Simulation summary

Task: estimate the DFT (LDA) result for BeMg2SeTe2 (space group #44).
Answer: theoretical band gap 1.7 eV

Task: estimate the SCAN0 result for Rb2CuAgHfTe4 (space group #21).
Answer: theoretical band gap 3.0 eV

Task: estimate the TM result for Ti5SSe5Te4 (space group P3m1) (on the lattice of Hf5SSe5Te4).
Answer: theoretical band gap 0.0 eV

Task: estimate the DFT-HSE06 result for MgSnP2O8 (space group #12).
Answer: theoretical band gap 4.9 eV

Q: What does mTASK give for HfTe3Se (space group Ama2)?
A: The theoretical band gap is 0.0 eV.

Task: estimate the LC-ωPBE result for C3H3BrN2Se3 (space group #11).
Answer: theoretical band gap 7.0 eV

Task: estimate the revTPSS result for MnCr5 (space group #65).
Answer: theoretical band gap 0.0 eV

Task: estimate the DFT-HSE06 result for Mg3Y4Co2 (space group P2/m) (-0.75% uniaxial strain along [100]).
Answer: theoretical band gap 0.0 eV

Task: estimate the DFT-r2SCAN result for KScIn2Br6 (space group R3) (R3 order with 100% unlike pairs).
Answer: theoretical band gap 2.8 eV

Task: estimate the HSE06@PBE result for scheelite-type NaO4I ((001)-plane biaxial strain: +1%).
Answer: theoretical band gap 3.9 eV

Q: What does DFT (LDA) give for ScZrTaO6 (space group #102) (under an applied pressure of 20 GPa)?
A: The theoretical band gap is 3.4 eV.

Task: estimate the DFT-HSE06 result for a two-dimensional (2D) nanosheet of magnesium dichloride.
Answer: theoretical band gap 7.5 eV